Simulation summary

optB88-vdW//rev-vdW-DF2 run on reaction Ir(MeCp)(chd)* → Ir(chd)* + (MeCp)* on Ir(111), chd: 1,3-cyclohexadiene (remark: this method puts whole depositions too far uphill) finished: ΔEr (each adsorbed species calculated separately) = -2.81 eV
optB88-vdW//rev-vdW-DF2 run on NO* + * → N* + O* on Ru(101̄1), with * a surface site (remark: not checked against measurements) finished: ΔEr (each adsorbed species calculated separately) = -2.18 eV
rev-vdW-DF2//r2SCAN+rVV10 run on Mo(110) with 3.6×10¹⁴ cm⁻² Br adsorbed on the terrace, etch step *MoBr3 + *Br → MoBr4(g) (the Mo is an adatom, and takes Br from the terrace), A = 1.12 nm² per surface cell (remark: not checked against measurements; the initial surface has a lower form; the open-shell product is less sure) finished: ΔE to the separated products = 6.01 eV
RPBE//rev-vdW-DF2 run on surface reaction WO(OH)_ads → WO_ads + OH_ads over W(110) (remark: this method puts whole depositions too far uphill) finished: ΔEr (each adsorbed species calculated separately) = 0.87 eV
ωB97M-V//r2SCAN+rVV10 run on amorphous Si3N4 with 4.3 NH2 and 4.3 NH per nm², carrying the product of Mo(CO)6 → Mo(CO)5* + CO, reaction Mo(CO)5* + H2 → Mo(CO)4(H2)* + CO, slab cell with a surface area of 1.16 nm² (remark: not checked against measurements; its edge-sharing tetrahedra may be unusually reactive; one patch of a glass that a learned potential made; the slab has a lower form) finished: reaction energy to the adsorbed products, relative to the separated reactants = 0.57 eV, reaction energy between isolated reactants and isolated products = 0.81 eV, ΔE_des (gaseous product) = 0.24 eV
r2SCAN+rVV10//rev-vdW-DF2 run on dissociation of adsorbed Ti(CH₃)Cl₂ into adsorbed TiCl₂ and CH₃ on the Al-terminated Al₃Ti(110) surface (remark: this method puts whole depositions too far uphill; may include the slab's own magnetism) finished: ΔEr (each adsorbed species calculated separately) = 0.35 eV
ωB97M-V//r2SCAN+rVV10 run on amorphous SiO2 with 4.1 OH per nm², reaction [CHO2]* + Hf(NMe2)4 → NMe2* + [CHO2]Hf(NMe2)3 (Hf(NMe2)4 = tetrakis(dimethylamido)hafnium) at a full inhibitor layer of HCOOH (bound by HCOOH + OH* → CHO2* + H2O; 4.1 per nm²), less one molecule per cell,, 1.45 nm² cell (remark: not checked against measurements; one patch of a glass that a learned potential made; the slab has a lower form) finished: reaction energy to the adsorbed products, relative to the separated reactants = -1.70 eV, reaction energy between isolated reactants and isolated products = -1.04 eV
HSE06-D3(BJ)//r2SCAN+rVV10 run on otherwise clean Si(001)-2×1 at ε∥ = −1.5%, reaction BH2* → BH* + H* (decomposition of an adsorbed fragment; the group's H moves to a surface Si atom that is three or more bonds from its site, and its B atom bonds to a surface Si atom that is two bonds from its site) at the two atoms of one dimer (Si-BH2 and Si-H), lateral cell area of 2.29 nm² (remark: not checked against measurements; a state with two lone dangling bonds may have a lower, spin-polarized form; the initial surface has a lower form; the surface rearranged as it relaxed) finished: energy of reaction = -0.73 eV
r2SCAN+rVV10//rev-vdW-DF2 run on surface reaction TaHCl₄_ads + H_ads → TaCl₄_ads + H₂_ads on Al-terminated Al₃Ta(110) (remark: this method puts whole depositions too far uphill; the program warned about an electronic state) finished: ΔEr (each adsorbed species calculated separately) = -0.30 eV
RPBE//rev-vdW-DF2 run on the reaction SiHN(C(CH3)(NCH3))(CH3)* → SiN(C(CH3)(NCH3))(CH3)* + H* on Si-terminated CoSi2(111) (remark: not checked against measurements) finished: ΔEr (each adsorbed species calculated separately) = -0.77 eV
RPBE//rev-vdW-DF2 run on surface reaction CH₂CCCH_ads → CH₂CC_ads + CH_ads over Rh(211) (remark: not checked against measurements) finished: ΔEr (each adsorbed species calculated separately) = -0.62 eV
rev-vdW-DF2//r2SCAN+rVV10 run on bare (100) face of TiN, reaction Ru(dmbd)(CO)3 → Ru(dmbd)(CO)2* + CO* (Ru(dmbd)(CO)3 = tricarbonyl(2,3-dimethylbutadiene)ruthenium) at a full inhibitor layer of butanethiol (bound by BuSH → C4H9S* + ½ H2; 5.6 per nm²), less one molecule per cell,, slab cell with a surface area of 1.78 nm² (remark: not checked against measurements; a spectator ligand has slipped on or left its metal; other bonds change too; the inhibitors move aside, over an unknown barrier; the reference layer relaxed to a lower form) finished: reaction energy to the adsorbed products, relative to the separated reactants = 2.37 eV
r2SCAN+rVV10 run on otherwise bare Ge(001)-(2×1), reaction SiH3* → SiH2* + H* (decomposition of an adsorbed fragment; the group's H moves to a surface Ge atom that is bonded to its site, and its Si atom bonds to a surface Ge atom that is bonded to its site) at neighbouring atoms of two dimers in one row (Ge-SiH3 and Ge-H), lateral cell area of 2.56 nm² (remark: not checked against measurements; a state with two lone dangling bonds may have a lower, spin-polarized form) finished: energy of reaction = 0.07 eV
r2SCAN+rVV10//rev-vdW-DF2 run on adsorbed MoO(OH)Br₂ + adsorbed H → adsorbed MoOBr₂ + adsorbed H₂O on Si-terminated tetragonal MoSi₂(112) (remark: this method puts whole depositions too far uphill; the surface itself rearranges) finished: ΔEr (each adsorbed species calculated separately) = 0.75 eV
r2SCAN+rVV10//rev-vdW-DF2 run on CH₃O(ads) → CH₃(ads) + O(ads) on the Cu(111) surface (remark: not checked against measurements) finished: ΔEr (each adsorbed species calculated separately) = 0.39 eV
RPBE//rev-vdW-DF2 run on dissociation of adsorbed Co(CH₃NC(CH₃)NCH₂) into Co* and CH₃NC(CH₃)NCH₂* on Co(0001) (remark: this method puts whole depositions too far uphill) finished: ΔEr (each adsorbed species calculated separately) = 0.51 eV
rev-vdW-DF2 run on the reaction CF3CCHC(CF3)O* → CF3CCHC(CF2)O* + F* on Al-terminated θ-CuAl2(001) (remark: not checked against measurements; the surface itself rearranges) finished: ΔEr (each adsorbed species calculated separately) = -1.98 eV
RPBE//rev-vdW-DF2 run on Ti(CH₂)(CH₃)* dissociation into Ti(CH₃)* + CH₂* on the silicon-terminated (210) surface of TiSi (b < c < a setting) (remark: this method puts whole depositions too far uphill) finished: ΔEr (each adsorbed species calculated separately) = 0.40 eV
r2SCAN+rVV10 run on otherwise hydrogen-covered silicon (001)-(2×1) surface, reaction SiH3* + H* → SiH2* + H2(g) (elimination from an adsorbed fragment; the group's H leaves with the other site's H) at the two atoms of one dimer (Ge-SiH3 and Ge-H), lateral cell area of 2.36 nm² (remark: not checked against measurements) finished: reaction energy to infinitely separated products (best site among those sampled) = 1.17 eV
rev-vdW-DF2 run on SiBrCl₃* → SiCl₃* + Br* on the Si/Ti-terminated C54-TiSi₂(131) surface (lattice parameters a < b < c) (remark: not checked against measurements) finished: ΔEr (each adsorbed species calculated separately) = -2.53 eV
r2SCAN+rVV10 run on amorphous HfO₂ with 6.7 OH/nm², reaction Hf(NEtMe)4 → HfC12H32N4(H)* (in which the surface's O-H bond parts, with what it took from the surface in brackets; Hf(NEtMe)4 = tetrakis(ethylmethylamido)hafnium) at a full inhibitor layer of acetylacetone (enol) (bound by Hacac + OH* → C5H7O2* + H2O; 3.3 per nm²), slab cell with a surface area of 1.19 nm² (remark: not checked against measurements; a product has no bond to the surface, and might desorb; one patch of a glass that a learned potential made) finished: reaction energy to the adsorbed products, relative to the separated reactants = 0.48 eV
rev-vdW-DF2 run on the reaction CH3CH* → CH2CH* + H* on Al-terminated γ-TiAl(110) (remark: not checked against measurements) finished: ΔEr (each adsorbed species calculated separately) = 0.05 eV
rev-vdW-DF2//r2SCAN+rVV10 run on CoO (100) surface, no adsorbates, ligand transfer O* + Hhfac → O-H* + hfac*, which hands hfac to a top Co atom (originally bonded to 5 O), A = 1.42 nm² per surface cell (remark: not checked against measurements; a structure isn't fully relaxed) finished: reaction energy ΔEr from the isolated reactants to the product = -1.52 eV
optB88-vdW//rev-vdW-DF2 run on the reaction Pt(acac)* → Pt* + acac* on Pt(111), acac: acetylacetonate (remark: this method puts whole depositions too far uphill) finished: ΔEr (each adsorbed species calculated separately) = 0.70 eV